Q: What does LAK give for BaYFe2O5 [P4/mmm] (remark: not the ground state)?
A: The net magnetic moment μ is 1.00 μB/atom.